{"compound": "cubic zirconium(III) nitride", "system": "-1.5% biaxial strain in the (111) plane", "method": "DFT (LDA)", "resistivity–mean free path product in the basal plane [10⁻¹⁶ Ω m²]": 6.699, "ρλ product along [001] [10⁻¹⁶ Ω m²]": 6.698, "E(ε) − E(0) [meV per atom]": 7.052, "half-trace of the in-plane stress tensor (compression negative) [GPa]": -6.851}
{"compound": "W3Nb", "space_group": "P4/mmm, no. 123", "method": "DFT (r2SCAN)", "resistivity–mean free path product in the basal plane [10⁻¹⁶ Ω m²]": 8.954, "ρλ product along [001] [10⁻¹⁶ Ω m²]": 8.961}